One impact of a neutral 25 eV Kr atom on p(2×2)-reconstructed Si(100) (initially bare, buckled dimers) after an uptake of 10.2 Cl atoms nm⁻² (incident along the normal, aimed at a point 0.1 Å from the highest Si atom, on a line that passes 1.85 Å from Cl 1.0 Å above the top and 0.10 Å from Si at the top, slab at 0 K, depths below the host's highest atom, negative above it) was studied in r2SCAN molecular dynamics (remark: one trajectory, not a mean), where its instantaneous slab kinetic energy (t = 665.1 fs) equals 5.12 eV and its instantaneous slab kinetic energy (t = 749.1 fs) equals 5.19 eV.
Within r2SCAN molecular dynamics, one impact of a neutral 25 eV Ar atom on reconstructed amorphous SiO$_{2}$ with OH (incident along the normal, on a line that passes 1.06 Å from O 2.2 Å below the top and 1.50 Å from Si 2.4 Å below the top, slab at 0 K, depths below the host's highest atom, negative above it) (remark: the total energy wasn't well conserved; one trajectory, not a mean; a learned potential made the glass) is found to have an instantaneous slab kinetic energy (t = 270 fs) of 7.71 eV.
One impact of a neutral 50 eV Ar atom on bare monoclinic HfO2(-111) (incident at 55° from the normal, on a line that passes 1.49 Å from O 0.6 Å below the top and 0.70 Å from Hf 0.9 Å below the top, slab at 0 K, depths below the host's highest atom, negative above it) was studied in r2SCAN molecular dynamics (remark: one trajectory, not a mean), where its instantaneous slab kinetic energy (t = 0.8 fs) equals 0.00 eV, its instantaneous slab kinetic energy (t = 5 fs) equals 0.00 eV, its instantaneous slab kinetic energy (t = 9.2 fs) equals 0.00 eV, its instantaneous slab kinetic energy (t = 13.4 fs) equals 0.00 eV, its instantaneous slab kinetic energy (t = 17.6 fs) equals 0.00 eV and its instantaneous slab kinetic energy (t = 21.7 fs) equals 0.00 eV.